Computed values

DFT (r2SCAN) predicts that pyrochlore lead pyrotantalate (No. 227) has an electron effective mass of 0.96 m_e.